Task: estimate the DFT-HSE06 result for In substituting for Pb in Pb2HfTiO6 in P4mm (1 in 6) (remark: doubtful).
Answer: calculated largest energy gap near the Fermi level 1.403 eV

Q: What does PBE+D3 give for Ga2SeS in P3m1?
A: The calculated largest energy gap near the Fermi level is 1.175 eV and the calculated occupied-unoccupied gap is 1.175 eV.

Q: What does HSE06@PBE give for Ge3Si3N8 in R3?
A: The calculated largest energy gap near the Fermi level is 4.309 eV and the calculated occupied-unoccupied gap is 4.309 eV.

Task: estimate the DFT-HSE06 result for ZnGeN₂ (zinc germanium dinitride) in R3m, No. 160 (at a (0001) biaxial strain of -0.8%, indices referred to the ordered structure's axes).
Answer: calculated largest energy gap near the Fermi level 0.590 eV and calculated occupied-unoccupied gap 0.590 eV
When unstrained ZnGeN2 (Pna21) is measured, the band gap is 3.4 eV (direct).